Calculated properties

[r2SCAN meta-GGA] LaGaO3 (Imma): θD from the mean sound velocity = 441.2 K
[PET-OMat-S (machine-learned potential)] AgCo₈ (I4/mmm, #139): wavenumber of the lowest-lying optical phonon at the Brillouin zone centre (negative if imaginary) = 114.1 cm-1
[HISS] C₇H₈N₄Te (P2₁, #4), -3% (010) biaxial strain: theoretical electronic band gap = 2.59 eV
[mBJ] NaLaTi₂O₆ (P4/mmm, #123), 10 GPa: theoretical electronic band gap = 3.22 eV
[SOGGA11] Y4P3Bi (Pm-3m): longitudinal acoustic velocity (polycrystalline average) = 5.043 km s⁻¹, shear sound speed (polycrystalline) = 3.002 km s⁻¹, θD from the mean sound velocity = 335.9 K
[SG4] SbSeCl (C2, #5) (remark: doubtful: it includes the strain energy of another functional's geometry): ΔE relative to the P21/m configuration = 80.48 meV per atom
[BLYP] CoCu₂O₃ (Cmmm, #65) (remark: not the ground state): magnetic moment = 0.49 Bohr magnetons per atom
[HSE06 hybrid DFT] wurtzite AlN (P6₃mc, #186): theoretical lowest direct bandgap = 5.618 eV, directionally averaged hole effective mass (harmonic mean) = 0.670 mₑ; vs measured: band gap = 6.2 eV (wurtzite, 300 K, direct)
[r2SCAN meta-GGA] FeV2S4 (C2/m) (remark: doubtful): enthalpy of formation = -0.98 eV per atom
[rigid-ion Morse (force field)] tetragonal rutile SnO₂, uniaxially strained by +1.6% along [110]: E_strain = 3.561 meV per atom, uniaxial normal stress (compression negative) = 5.866 GPa
[HSE06 hybrid DFT] zircon-type ZrSiO₄, +1% (110) biaxial strain: lattice parameter a = 6.610 Å, c lattice constant = 6.032 Å, crystal density = 4.620 g cm⁻³, average nearest-neighbor distance ⟨dNN⟩ = 1.712 Å, d_min(O–first shell) = 1.627 Å, first-shell O bond distance (max.) = 1.627 Å; vs measured: unstrained ZrSiO4 (zircon, I41/amd): a = 6.607, c = 5.982 Å, density = 4.7 g/cm³ (mineral)
[DFT-LDA] KTcCl₆ (R3̄m, #166): density of states N(E) averaged over approximately EF ± 0.2 eV = 1.332 states/eV per atom